Relaxed structures from a DFT study of CH2 adsorbed on Si-terminated IrSi(011) (axes b < a < c) precovered with 8.9 CH3 per nm²

They can include metastable forms and reference structures, such as a clean host or a free molecule. Learned potentials proposed many of the starting structures, and made any amorphous part.

A slab (C14H42Ir48Si48), relaxed in rev-vdW-DF2 with the first 48 atoms held:
152
Lattice="13.176 0 0 -5.5698 11.9409 0 0 0 25" pbc="T T F"
Si 6.923 2.416 6
Si -0.296 2.818 6
Si 2.237 5.401 6
Si 8.194 5.803 6
Si -2.449 8.386 6
Si 3.507 8.788 6
Si 6.04 11.371 6
Si -1.179 11.774 6
Ir 0.398 0.6 6.788
Ir 4.62 2.107 6.788
Ir 8.888 3.585 6.788
Ir -0.066 5.092 6.788
Ir 4.201 6.571 6.788
Ir 8.423 8.078 6.788
Ir -0.485 9.556 6.788
Ir 3.737 11.063 6.788
Ir 6.696 0.194 7.05
Ir 10.963 1.672 7.05
Ir 2.009 3.179 7.05
Ir 6.277 4.657 7.05
Ir -2.677 6.164 7.05
Ir 1.59 7.643 7.05
Ir 5.812 9.15 7.05
Ir -3.096 10.628 7.05
Si 2.703 0.961 7.837
Si 8.66 1.364 7.837
Si 11.193 3.947 7.837
Si 3.973 4.349 7.837
Si 6.506 6.932 7.837
Si -0.713 7.334 7.837
Si 1.82 9.917 7.837
Si 7.777 10.319 7.837
Si 12.434 0.724 8.916
Si 5.215 1.126 8.916
Si 7.747 3.709 8.916
Si 0.528 4.111 8.916
Si 3.061 6.694 8.916
Si 9.018 7.096 8.916
Si -1.625 9.68 8.916
Si 4.331 10.082 8.916
Ir 10.131 0.415 9.704
Ir 1.222 1.894 9.704
Ir 5.444 3.401 9.704
Ir 9.712 4.879 9.704
Ir 0.758 6.386 9.704
Ir 5.025 7.864 9.704
Ir -3.929 9.371 9.704
Ir 0.339 10.849 9.704
Ir 7.507 1.488 9.938
Ir 11.787 2.947 9.925
Ir 2.816 4.479 9.87
Ir 7.106 5.943 9.945
Ir -1.87 7.456 9.921
Ir 2.423 8.926 9.929
Ir 6.622 10.449 9.938
Ir -2.254 11.904 9.864
Si 3.5 2.262 10.661
Si 9.513 2.636 10.696
Si -1.193 5.263 10.673
Si 4.816 5.619 10.687
Si 7.291 8.249 10.69
Si 0.147 8.605 10.676
Si 2.61 11.231 10.69
Si -4.532 11.588 10.661
Si 0.097 2.012 11.875
Si 6.037 2.448 11.863
Si 8.592 5.029 11.88
Si 1.369 5.426 11.879
Si 3.928 8.023 11.873
Si -3.33 8.413 11.868
Si -0.774 10.966 11.88
Si 5.137 11.407 11.882
Ir 2.082 3.2 12.4
Ir -3.093 10.723 12.429
Ir 6.691 0.258 12.649
Ir -0.599 4.219 12.626
Ir -2.65 6.225 12.642
Ir 1.65 7.684 12.625
Ir -1.034 8.684 12.641
Ir 7.472 11.69 12.64
Ir 4.082 1.264 12.657
Ir 11.013 1.701 12.671
Ir 8.371 2.741 12.683
Ir 6.311 4.668 12.656
Ir 3.688 5.741 12.677
Ir 7.876 7.256 12.673
Ir 5.831 9.223 12.673
Ir 3.163 10.237 12.679
Si 9.023 0.529 13.64
Si 1.836 0.924 13.567
Si 4.217 3.531 13.598
Si 10.299 3.951 13.616
Si -0.288 6.447 13.582
Si 5.611 6.918 13.634
Si 8.221 9.521 13.576
Si 0.845 9.895 13.605
C 6.073 0.814 14.638
C 7.007 4.294 14.647
C 2.394 7.509 14.638
C 11.83 1.574 14.661
H 7.614 3.363 14.72
C -3.017 6.886 14.66
H -2.776 7.952 14.748
C 5.43 9.814 14.696
H 4.995 0.623 14.812
H 6.257 1.877 14.808
H -0.541 2.313 14.774
H 3.258 8.166 14.76
H 5.646 10.88 14.805
H 12.272 0.583 14.864
H 2.724 6.477 14.865
H 9.094 6.758 14.924
H 7.66 5.112 14.967
H 4.373 9.665 14.969
H 6.612 0.242 15.393
H 11.074 1.756 15.422
H 6.202 4.171 15.376
C -0.06 6.024 15.429
H -2.426 6.338 15.395
H 1.647 7.777 15.386
H 6.039 9.262 15.413
C 9.019 0.355 15.547
C 1.794 1.007 15.469
C 3.961 3.552 15.487
C 10.099 3.925 15.519
H 0.936 5.576 15.55
C 5.611 6.907 15.543
C 8.497 9.559 15.465
C 0.394 9.861 15.461
H 2.885 3.388 15.631
H -0.439 10.557 15.628
H -0.792 5.263 15.714
H 0.027 8.859 15.713
H -3.627 9.813 15.662
H 1.401 1.969 15.823
H 9.566 3.014 15.813
H 2.87 11.404 15.817
H 1.168 0.209 15.884
H 2.816 0.886 15.861
H 4.202 4.526 15.931
H 9.514 4.777 15.881
H 5.437 5.896 15.92
H 6.588 7.237 15.927
H 7.868 10.333 15.926
H 10.024 0.223 15.962
H 8.554 1.223 16.037
H 4.506 2.766 16.03
H 11.065 3.927 16.042
H 4.84 7.56 15.968
H 8.272 8.6 15.95
H -0.15 6.867 16.13
H 1.211 10.119 16.153

A slab (C14H42Ir48Si48), relaxed in rev-vdW-DF2 with the first 48 atoms held:
152
Lattice="13.176 0 0 -5.5698 11.9409 0 0 0 25" pbc="T T F"
Si 6.923 2.416 6
Si -0.296 2.818 6
Si 2.237 5.401 6
Si 8.194 5.803 6
Si -2.449 8.386 6
Si 3.507 8.788 6
Si 6.04 11.371 6
Si -1.179 11.774 6
Ir 0.398 0.6 6.788
Ir 4.62 2.107 6.788
Ir 8.888 3.585 6.788
Ir -0.066 5.092 6.788
Ir 4.201 6.571 6.788
Ir 8.423 8.078 6.788
Ir -0.485 9.556 6.788
Ir 3.737 11.063 6.788
Ir 6.696 0.194 7.05
Ir 10.963 1.672 7.05
Ir 2.009 3.179 7.05
Ir 6.277 4.657 7.05
Ir -2.677 6.164 7.05
Ir 1.59 7.643 7.05
Ir 5.812 9.15 7.05
Ir -3.096 10.628 7.05
Si 2.703 0.961 7.837
Si 8.66 1.364 7.837
Si 11.193 3.947 7.837
Si 3.973 4.349 7.837
Si 6.506 6.932 7.837
Si -0.713 7.334 7.837
Si 1.82 9.917 7.837
Si 7.777 10.319 7.837
Si 12.434 0.724 8.916
Si 5.215 1.126 8.916
Si 7.747 3.709 8.916
Si 0.528 4.111 8.916
Si 3.061 6.694 8.916
Si 9.018 7.096 8.916
Si -1.625 9.68 8.916
Si 4.331 10.082 8.916
Ir 10.131 0.415 9.704
Ir 1.222 1.894 9.704
Ir 5.444 3.401 9.704
Ir 9.712 4.879 9.704
Ir 0.758 6.386 9.704
Ir 5.025 7.864 9.704
Ir -3.929 9.371 9.704
Ir 0.339 10.849 9.704
Ir 7.508 1.483 9.938
Ir 11.794 2.956 9.937
Ir 2.819 4.462 9.933
Ir 7.112 5.943 9.931
Ir -1.873 7.452 9.926
Ir 2.43 8.92 9.859
Ir 6.619 10.444 9.931
Ir -2.258 11.904 9.861
Si 0.144 8.61 10.65
Si 3.504 2.253 10.689
Si 9.516 2.635 10.684
Si -1.195 5.259 10.694
Si 4.833 5.619 10.673
Si 7.293 8.246 10.688
Si 2.614 11.212 10.69
Si -4.538 11.59 10.655
Si 0.106 2.029 11.866
Si 6.057 2.451 11.87
Si 8.609 5.032 11.877
Si 1.355 5.406 11.871
Si 3.902 8.006 11.883
Si -3.356 8.398 11.875
Si -0.777 10.98 11.889
Si 5.137 11.411 11.869
Ir 1.582 7.728 12.392
Ir -3.096 10.706 12.409
Ir 6.695 0.236 12.633
Ir 6.332 4.703 12.633
Ir 3.638 5.71 12.633
Ir -1.054 8.717 12.627
Ir 5.811 9.216 12.641
Ir 7.47 11.681 12.636
Ir 4.09 1.282 12.678
Ir 11.027 1.704 12.662
Ir 8.38 2.735 12.669
Ir 2.006 3.2 12.661
Ir -0.612 4.274 12.68
Ir -2.66 6.23 12.674
Ir 7.853 7.255 12.679
Ir 3.181 10.231 12.685
Si 9.016 0.537 13.631
Si 1.851 0.845 13.599
Si 4.348 3.538 13.614
Si 10.285 3.937 13.641
Si -0.27 6.555 13.564
Si 5.523 6.922 13.601
Si 8.186 9.515 13.575
Si 0.923 9.808 13.595
C 6.038 0.691 14.632
C 11.863 1.456 14.628
C 7.109 4.561 14.633
H -0.394 2.037 14.73
C 1.451 3.742 14.66
H 8.02 5.159 14.705
C -3.007 6.875 14.693
C 5.304 9.765 14.655
H 4.951 0.509 14.779
H 0.352 3.84 14.772
H -2.715 7.929 14.786
H 5.472 10.834 14.799
H 12.115 0.404 14.855
H 6.242 1.742 14.855
H 7.367 3.521 14.903
H 1.877 4.723 14.894
H 4.241 9.559 14.88
H 9.103 6.799 14.961
H 6.542 0.08 15.379
H 11.165 1.789 15.395
H 1.774 3.017 15.41
H 6.406 4.929 15.38
H -2.434 6.289 15.412
H 5.901 9.218 15.387
C 9.007 0.437 15.54
C 1.913 0.608 15.492
C 4.362 3.397 15.52
C -0.029 6.484 15.456
C 5.135 6.924 15.469
C 8.357 9.466 15.474
C 0.837 9.667 15.489
C 10.175 3.91 15.552
H -3.15 11.587 15.649
H 1.044 6.533 15.688
H 4.296 7.608 15.653
H 1.133 8.642 15.735
H 3.896 2.449 15.805
H 4.809 5.926 15.776
H -3.76 9.515 15.76
H 0.914 0.552 15.946
H 9.703 2.978 15.884
H 5.368 3.399 15.948
H 9.575 4.735 15.948
H -0.429 5.554 15.881
H -0.527 7.331 15.944
H 7.937 8.535 15.881
H -0.185 9.836 15.863
H 7.839 10.317 15.936
H 2.962 11.441 15.851
H 10.009 0.442 15.98
H 8.433 1.27 15.972
H 2.484 1.372 16.031
H 11.177 3.97 16.006
H 3.786 4.209 15.986
H 1.516 10.338 16.028
H 5.979 7.227 16.108

A slab (C14H42Ir48Si48), relaxed in rev-vdW-DF2 with the first 48 atoms held:
152
Lattice="13.176 0 0 -5.5698 11.9409 0 0 0 25" pbc="T T F"
Si 6.923 2.416 6
Si -0.296 2.818 6
Si 2.237 5.401 6
Si 8.194 5.803 6
Si -2.449 8.386 6
Si 3.507 8.788 6
Si 6.04 11.371 6
Si -1.179 11.774 6
Ir 0.398 0.6 6.788
Ir 4.62 2.107 6.788
Ir 8.888 3.585 6.788
Ir -0.066 5.092 6.788
Ir 4.201 6.571 6.788
Ir 8.423 8.078 6.788
Ir -0.485 9.556 6.788
Ir 3.737 11.063 6.788
Ir 6.696 0.194 7.05
Ir 10.963 1.672 7.05
Ir 2.009 3.179 7.05
Ir 6.277 4.657 7.05
Ir -2.677 6.164 7.05
Ir 1.59 7.643 7.05
Ir 5.812 9.15 7.05
Ir -3.096 10.628 7.05
Si 2.703 0.961 7.837
Si 8.66 1.364 7.837
Si 11.193 3.947 7.837
Si 3.973 4.349 7.837
Si 6.506 6.932 7.837
Si -0.713 7.334 7.837
Si 1.82 9.917 7.837
Si 7.777 10.319 7.837
Si 12.434 0.724 8.916
Si 5.215 1.126 8.916
Si 7.747 3.709 8.916
Si 0.528 4.111 8.916
Si 3.061 6.694 8.916
Si 9.018 7.096 8.916
Si -1.625 9.68 8.916
Si 4.331 10.082 8.916
Ir 10.131 0.415 9.704
Ir 1.222 1.894 9.704
Ir 5.444 3.401 9.704
Ir 9.712 4.879 9.704
Ir 0.758 6.386 9.704
Ir 5.025 7.864 9.704
Ir -3.929 9.371 9.704
Ir 0.339 10.849 9.704
Ir 7.504 1.479 9.932
Ir 11.794 2.945 9.924
Ir 7.116 5.932 9.858
Ir -1.836 7.507 9.947
Ir 2.43 8.914 9.86
Ir 6.617 10.439 9.933
Ir -2.265 11.902 9.862
Ir 2.839 4.493 10.028
Si 3.483 2.248 10.717
Si 9.518 2.622 10.685
Si -1.187 5.253 10.652
Si 4.838 5.651 10.665
Si 7.293 8.231 10.669
Si 0.155 8.638 10.651
Si 2.616 11.213 10.665
Si -4.555 11.6 10.653
Si 0.122 2.003 11.905
Si 6.007 2.38 11.876
Si 8.532 4.972 11.881
Si 1.3 5.338 11.916
Si 3.846 7.937 11.864
Si -3.382 8.37 11.873
Si -0.849 10.909 11.874
Si 5.14 11.38 11.877
Ir 6.219 4.717 12.363
Ir -2.638 6.124 12.386
Ir 1.482 7.692 12.352
Ir -3.172 10.696 12.395
Ir 6.651 0.132 12.616
Ir 8.282 2.692 12.63
Ir -0.659 4.191 12.637
Ir 7.894 7.196 12.633
Ir 5.79 9.118 12.631
Ir 3.196 10.191 12.63
Ir 7.425 11.662 12.637
Ir 4.072 1.237 12.698
Ir 10.976 1.701 12.663
Ir 3.548 5.694 12.741
Ir -1.173 8.627 12.74
Ir 2.008 3.169 12.792
Si 8.971 0.509 13.601
Si 1.798 0.821 13.644
Si 4.392 3.529 13.613
Si 10.179 3.957 13.562
Si -0.473 6.439 13.598
Si 5.685 6.765 13.586
Si 8.126 9.461 13.573
Si 0.973 9.731 13.571
C 5.941 0.533 14.603
H 4.824 0.566 14.678
C 11.637 1.544 14.706
C 3.137 6.479 14.72
C 5.26 9.587 14.664
H -0.587 2.068 14.806
C 1.588 3.605 14.842
H 2.051 6.494 14.846
C -1.665 9.081 14.776
H 6.328 1.499 14.932
H 3.489 7.503 14.892
H -2.579 8.502 14.944
H 4.184 9.442 14.86
H -1.863 10.147 14.948
H 5.493 10.639 14.854
H 11.801 0.499 15.007
H 1.607 4.684 14.974
H 0.601 3.245 15.151
H 0.66 11.712 15.327
H 10.922 1.989 15.405
C 9.849 4.274 15.409
C 6.049 6.562 15.445
H 5.806 8.977 15.385
C 1.3 9.524 15.445
C 8.944 0.493 15.507
C 1.873 0.643 15.537
H 2.327 3.165 15.515
C 4.763 3.375 15.481
H 9.414 5.283 15.484
H 3.573 5.82 15.478
C -0.475 6.253 15.498
H -0.903 8.735 15.474
C 8.237 9.492 15.475
H 5.849 3.419 15.642
H 7.115 6.801 15.58
H 1.353 8.445 15.637
H 5.931 5.504 15.696
H 2.293 9.938 15.666
H 9.126 3.559 15.826
H -0.308 5.205 15.773
H -1.478 6.543 15.845
H -3.906 9.618 15.813
H -3.428 11.546 15.764
H 9.835 0.019 15.937
H 8.886 1.521 15.893
H 4.4 2.421 15.885
H 7.85 8.568 15.92
H 7.65 10.338 15.864
H 2.497 11.897 15.873
H 0.915 0.866 16.03
H 2.642 1.292 15.975
H 10.767 4.249 16.013
H 0.261 6.867 16.034
H 4.298 4.182 16.063
H 5.455 7.159 16.148
H 0.579 9.962 16.146

A slab (C14H42Ir48Si48), relaxed in rev-vdW-DF2 with the first 48 atoms held:
152
Lattice="13.176 0 0 -5.5698 11.9409 0 0 0 25" pbc="T T F"
Si 6.923 2.416 6
Si -0.296 2.818 6
Si 2.237 5.401 6
Si 8.194 5.803 6
Si -2.449 8.386 6
Si 3.507 8.788 6
Si 6.04 11.371 6
Si -1.179 11.774 6
Ir 0.398 0.6 6.788
Ir 4.62 2.107 6.788
Ir 8.888 3.585 6.788
Ir -0.066 5.092 6.788
Ir 4.201 6.571 6.788
Ir 8.423 8.078 6.788
Ir -0.485 9.556 6.788
Ir 3.737 11.063 6.788
Ir 6.696 0.194 7.05
Ir 10.963 1.672 7.05
Ir 2.009 3.179 7.05
Ir 6.277 4.657 7.05
Ir -2.677 6.164 7.05
Ir 1.59 7.643 7.05
Ir 5.812 9.15 7.05
Ir -3.096 10.628 7.05
Si 2.703 0.961 7.837
Si 8.66 1.364 7.837
Si 11.193 3.947 7.837
Si 3.973 4.349 7.837
Si 6.506 6.932 7.837
Si -0.713 7.334 7.837
Si 1.82 9.917 7.837
Si 7.777 10.319 7.837
Si 12.434 0.724 8.916
Si 5.215 1.126 8.916
Si 7.747 3.709 8.916
Si 0.528 4.111 8.916
Si 3.061 6.694 8.916
Si 9.018 7.096 8.916
Si -1.625 9.68 8.916
Si 4.331 10.082 8.916
Ir 10.131 0.415 9.704
Ir 1.222 1.894 9.704
Ir 5.444 3.401 9.704
Ir 9.712 4.879 9.704
Ir 0.758 6.386 9.704
Ir 5.025 7.864 9.704
Ir -3.929 9.371 9.704
Ir 0.339 10.849 9.704
Ir 7.504 1.476 9.929
Ir -1.377 2.954 9.928
Ir 7.121 5.936 9.86
Ir -1.871 7.448 9.917
Ir 2.425 8.914 9.856
Ir 6.618 10.441 9.94
Ir -2.26 11.907 9.863
Ir 2.845 4.499 10.033
Si 0.131 8.617 10.641
Si 3.486 2.256 10.71
Si 9.521 2.63 10.673
Si -1.19 5.25 10.693
Si 4.852 5.65 10.672
Si 7.293 8.235 10.669
Si 2.618 11.207 10.689
Si -4.543 11.596 10.655
Si 0.137 2.044 11.896
Si 6.021 2.417 11.878
Si 8.573 4.991 11.874
Si 1.321 5.372 11.904
Si 3.879 7.973 11.866
Si -3.342 8.413 11.856
Si -0.794 10.982 11.891
Si 5.147 11.374 11.881
Ir 6.249 4.742 12.388
Ir 1.521 7.721 12.368
Ir -3.11 10.724 12.412
Ir 6.694 0.202 12.629
Ir 11.012 1.698 12.64
Ir 8.31 2.704 12.624
Ir -2.684 6.206 12.616
Ir 7.901 7.245 12.637
Ir -1.076 8.715 12.622
Ir 7.46 11.68 12.638
Ir 4.082 1.28 12.696
Ir -0.647 4.251 12.691
Ir 3.574 5.723 12.736
Ir 5.807 9.142 12.669
Ir 3.187 10.198 12.674
Ir 2.008 3.208 12.798
Si 9.018 0.52 13.61
Si 1.829 0.846 13.638
Si 4.392 3.554 13.625
Si 10.196 3.911 13.594
Si -0.368 6.528 13.573
Si 5.706 6.796 13.605
Si 8.179 9.51 13.557
Si 0.91 9.8 13.586
C 6.096 0.644 14.645
C 11.797 1.511 14.641
C 10.002 6.794 14.625
H -0.405 2 14.706
C 3.203 6.566 14.694
C 5.324 9.621 14.709
H 5.002 0.517 14.791
C 1.515 3.683 14.825
H 2.12 6.631 14.782
H 8.92 6.696 14.82
H -2.892 7.842 14.773
H 11.939 0.459 14.937
H 6.361 1.68 14.867
H 3.581 7.583 14.857
H 4.256 9.454 14.935
H 5.53 10.681 14.885
H 0.438 3.576 15.026
H 1.777 4.723 15.013
H 11.136 1.975 15.377
H -2.664 6.181 15.366
H 5.908 9.034 15.421
H 1.006 11.938 15.378
C 9.034 0.376 15.514
C 1.974 0.638 15.527
H 2.05 3.057 15.543
C 4.696 3.421 15.505
C 9.775 3.926 15.454
H 3.596 5.904 15.472
C -0.291 6.443 15.487
C 6.039 6.606 15.476
C 8.395 9.516 15.45
C 0.817 9.619 15.476
H 8.932 4.614 15.615
H 5.767 3.522 15.729
H 5.972 5.541 15.723
H 7.076 6.915 15.663
H 0.976 8.559 15.698
H -3.713 9.581 15.698
H -3.231 11.561 15.706
H 9.443 2.928 15.758
H -0.749 5.501 15.821
H 3.026 11.354 15.803
H 10.04 0.412 15.941
H 4.368 2.445 15.884
H 0.727 6.463 15.891
H -0.845 7.282 15.93
H 7.991 8.614 15.924
H -0.175 9.906 15.859
H 7.891 10.392 15.881
H 8.433 1.172 15.976
H 2.71 1.331 15.953
H 1.579 10.187 16.026
H 1.023 0.773 16.064
H 4.152 4.197 16.062
H 10.603 4.23 16.114
H 5.385 7.165 16.155

A slab (C15H44Ir48Si48), relaxed in rev-vdW-DF2 with the first 48 atoms held:
155
Lattice="13.176 0 0 -5.5698 11.9409 0 0 0 22.5" pbc="T T F"
Si 6.923 2.416 6
Si -0.296 2.818 6
Si 2.237 5.401 6
Si 8.194 5.803 6
Si -2.449 8.386 6
Si 3.507 8.788 6
Si 6.04 11.371 6
Si -1.179 11.774 6
Ir 0.398 0.6 6.788
Ir 4.62 2.107 6.788
Ir 8.888 3.585 6.788
Ir -0.066 5.092 6.788
Ir 4.201 6.571 6.788
Ir 8.423 8.078 6.788
Ir -0.485 9.556 6.788
Ir 3.737 11.063 6.788
Ir 6.696 0.194 7.05
Ir 10.963 1.672 7.05
Ir 2.009 3.179 7.05
Ir 6.277 4.657 7.05
Ir -2.677 6.164 7.05
Ir 1.59 7.643 7.05
Ir 5.812 9.15 7.05
Ir -3.096 10.628 7.05
Si 2.703 0.961 7.837
Si 8.66 1.364 7.837
Si 11.193 3.947 7.837
Si 3.973 4.349 7.837
Si 6.506 6.932 7.837
Si -0.713 7.334 7.837
Si 1.82 9.917 7.837
Si 7.777 10.319 7.837
Si 12.434 0.724 8.916
Si 5.215 1.126 8.916
Si 7.747 3.709 8.916
Si 0.528 4.111 8.916
Si 3.061 6.694 8.916
Si 9.018 7.096 8.916
Si -1.625 9.68 8.916
Si 4.331 10.082 8.916
Ir 10.131 0.415 9.704
Ir 1.222 1.894 9.704
Ir 5.444 3.401 9.704
Ir 9.712 4.879 9.704
Ir 0.758 6.386 9.704
Ir 5.025 7.864 9.704
Ir -3.929 9.371 9.704
Ir 0.339 10.849 9.704
Ir 7.5 1.478 9.929
Ir 11.795 2.95 9.923
Ir 7.117 5.935 9.858
Ir -1.873 7.449 9.924
Ir 2.415 8.918 9.91
Ir 6.62 10.432 9.944
Ir -2.266 11.911 9.936
Ir 2.839 4.483 9.991
Si 4.843 5.647 10.643
Si 0.129 8.612 10.644
Si 3.484 2.268 10.703
Si 9.517 2.633 10.671
Si -1.203 5.251 10.684
Si 7.303 8.227 10.685
Si 2.612 11.222 10.68
Si -4.542 11.588 10.679
Si 1.296 5.353 11.84
Si 3.909 8.003 11.808
Si 0.121 2.035 11.879
Si 6.012 2.414 11.878
Si 8.553 5 11.87
Si -3.336 8.418 11.86
Si -0.781 10.978 11.866
Si 5.175 11.375 11.869
Ir 6.22 4.738 12.377
Ir 11.004 1.691 12.612
Ir 8.301 2.708 12.621
Ir -2.703 6.212 12.612
Ir 1.62 7.614 12.555
Ir -0.991 8.671 12.641
Ir 6.686 0.213 12.659
Ir 4.057 1.278 12.69
Ir 2.003 3.23 12.738
Ir -0.668 4.245 12.679
Ir 3.592 5.744 12.708
Ir 7.873 7.244 12.671
Ir 5.793 9.155 12.678
Ir 3.19 10.216 12.655
Ir -3.027 10.641 12.659
Ir 7.492 11.666 12.662
Si 9.025 0.532 13.6
Si 4.38 3.56 13.608
Si 10.185 3.916 13.583
Si -0.363 6.478 13.611
Si 5.661 6.791 13.62
Si 8.139 9.482 13.628
Si 0.949 9.814 13.598
Si 1.779 0.921 13.656
C 2.788 7.022 14.175
C 11.753 1.534 14.621
C 9.901 6.768 14.608
H 3.422 7.81 14.593
C -2.185 10.384 14.62
C 6.169 0.766 14.666
H -0.506 2.118 14.704
C 5.172 9.642 14.673
H -1.286 10.996 14.723
H 5.071 0.838 14.802
C 1.565 3.783 14.76
H 8.822 6.593 14.802
H -3.074 7.829 14.774
H -1.894 9.337 14.833
H 4.068 9.677 14.782
H 12.001 0.492 14.891
H 6.577 1.76 14.88
H 1.737 4.851 14.878
H 5.541 10.639 14.93
H 0.515 3.591 15.025
H 2.346 6.447 14.996
H 6.533 0.058 15.412
H 11.047 1.907 15.364
C 9.782 3.926 15.448
H -2.734 6.193 15.358
H 5.529 8.93 15.42
H -2.886 10.683 15.396
C 9.045 0.387 15.506
H 2.197 3.253 15.475
C 4.637 3.483 15.496
C -0.333 6.415 15.524
C 5.745 6.553 15.509
C 8.122 9.391 15.536
C 0.986 9.604 15.495
C 1.669 0.858 15.566
H 8.931 4.6 15.619
H 5.708 3.517 15.734
H 6.229 5.579 15.661
H 0.83 8.54 15.694
H 9.467 2.926 15.759
H 7.635 8.462 15.845
H 2.893 11.45 15.802
H 10.051 0.264 15.918
H 4.221 2.561 15.924
H -0.765 5.465 15.871
H 0.683 6.476 15.93
H 1.968 9.868 15.913
H -4.329 11.843 15.883
H 2.666 0.958 16.021
H 8.579 1.26 15.982
H 1.03 1.647 15.975
H 4.151 4.341 15.979
H 4.752 6.523 15.979
H -0.917 7.24 15.955
H 6.346 7.3 16.039
H -4.056 9.387 15.986
H 0.214 10.167 16.036
H 7.552 10.228 15.963
H 10.613 4.243 16.098

A slab (C15H44Ir48Si48), relaxed in rev-vdW-DF2 with the first 48 atoms held:
155
Lattice="13.176 0 0 -5.5698 11.9409 0 0 0 22.5" pbc="T T F"
Si 6.923 2.416 6
Si -0.296 2.818 6
Si 2.237 5.401 6
Si 8.194 5.803 6
Si -2.449 8.386 6
Si 3.507 8.788 6
Si 6.04 11.371 6
Si -1.179 11.774 6
Ir 0.398 0.6 6.788
Ir 4.62 2.107 6.788
Ir 8.888 3.585 6.788
Ir -0.066 5.092 6.788
Ir 4.201 6.571 6.788
Ir 8.423 8.078 6.788
Ir -0.485 9.556 6.788
Ir 3.737 11.063 6.788
Ir 6.696 0.194 7.05
Ir 10.963 1.672 7.05
Ir 2.009 3.179 7.05
Ir 6.277 4.657 7.05
Ir -2.677 6.164 7.05
Ir 1.59 7.643 7.05
Ir 5.812 9.15 7.05
Ir -3.096 10.628 7.05
Si 2.703 0.961 7.837
Si 8.66 1.364 7.837
Si 11.193 3.947 7.837
Si 3.973 4.349 7.837
Si 6.506 6.932 7.837
Si -0.713 7.334 7.837
Si 1.82 9.917 7.837
Si 7.777 10.319 7.837
Si 12.434 0.724 8.916
Si 5.215 1.126 8.916
Si 7.747 3.709 8.916
Si 0.528 4.111 8.916
Si 3.061 6.694 8.916
Si 9.018 7.096 8.916
Si -1.625 9.68 8.916
Si 4.331 10.082 8.916
Ir 10.131 0.415 9.704
Ir 1.222 1.894 9.704
Ir 5.444 3.401 9.704
Ir 9.712 4.879 9.704
Ir 0.758 6.386 9.704
Ir 5.025 7.864 9.704
Ir -3.929 9.371 9.704
Ir 0.339 10.849 9.704
Ir 7.505 1.486 9.921
Ir 11.793 2.95 9.934
Ir 2.811 4.47 9.93
Ir 7.112 5.927 9.857
Ir -1.866 7.457 9.937
Ir 6.622 10.434 9.911
Ir -2.265 11.908 9.943
Ir 2.418 8.955 9.994
Si 7.316 8.22 10.645
Si 3.487 2.274 10.686
Si 9.52 2.636 10.674
Si -1.197 5.259 10.687
Si 4.832 5.61 10.653
Si 0.138 8.596 10.705
Si 2.632 11.256 10.687
Si -4.548 11.587 10.673
Si 3.856 7.925 11.83
Si 5.17 11.406 11.815
Si 0.097 2.035 11.871
Si 6.033 2.416 11.86
Si 8.581 5.001 11.874
Si 1.318 5.419 11.88
Si -3.345 8.405 11.858
Si -0.787 10.959 11.872
Ir 6.27 4.728 12.405
Ir 5.772 9.15 12.528
Ir 6.718 0.206 12.609
Ir 8.319 2.711 12.626
Ir 3.652 5.68 12.635
Ir -2.704 6.221 12.638
Ir 4.071 1.256 12.66
Ir 11 1.688 12.659
Ir 2.007 3.219 12.654
Ir -0.662 4.249 12.674
Ir 7.848 7.243 12.651
Ir 1.634 7.637 12.719
Ir -1.004 8.688 12.695
Ir 3.238 10.157 12.728
Ir -3.062 10.621 12.652
Ir 7.479 11.678 12.651
Si 9.017 0.539 13.629
Si 1.799 0.915 13.622
Si 4.405 3.53 13.562
Si 10.195 3.921 13.601
Si -0.372 6.467 13.65
Si 5.619 6.825 13.586
Si 8.039 9.483 13.591
Si 0.943 9.866 13.655
C 4.763 9.919 14.171
C 6.179 0.838 14.598
C 9.852 6.783 14.622
C -2.345 10.228 14.633
H 5.23 10.809 14.603
C 11.766 1.52 14.661
H 6.46 1.887 14.74
H -0.48 2.086 14.729
C 1.576 3.775 14.683
C 2.421 7.361 14.698
H -1.747 9.288 14.701
H 5.085 0.758 14.773
H 1.748 4.845 14.8
H 8.772 6.597 14.792
H -3.138 7.846 14.787
H 3.304 7.985 14.833
H 11.994 0.476 14.941
H 2.734 6.321 14.889
H 0.526 3.588 14.956
H 4.425 9.261 14.982
H -1.681 11.036 14.953
H 6.663 0.239 15.365
H 11.074 1.919 15.404
H 2.205 3.243 15.398
H -2.791 6.216 15.384
H -3.143 10.107 15.369
C 9.011 0.399 15.539
C 1.814 0.892 15.533
C 4.663 3.549 15.455
C 9.754 3.919 15.458
C 5.643 6.796 15.492
H 1.697 7.628 15.466
C 7.824 9.488 15.489
H 8.887 4.578 15.605
C -0.4 6.282 15.556
C 0.739 9.829 15.559
H 9.444 2.912 15.749
H 5.712 3.801 15.667
H 6.775 9.233 15.673
H -0.992 5.393 15.811
H 6.605 6.371 15.822
H 0.251 8.888 15.839
H 2.916 11.419 15.815
H 2.79 1.233 15.909
H 4.431 2.585 15.926
H 4.029 4.318 15.917
H 4.838 6.169 15.89
H 5.543 7.792 15.942
H 7.998 10.479 15.929
H -3.907 11.814 15.899
H 10.018 0.337 15.963
H 8.492 1.242 16.016
H 1.038 1.526 15.977
H 0.595 6.134 15.985
H -0.863 7.151 16.048
H 8.447 8.75 16.014
H 0.119 10.639 15.954
H 10.556 4.241 16.138
H 1.716 9.86 16.065
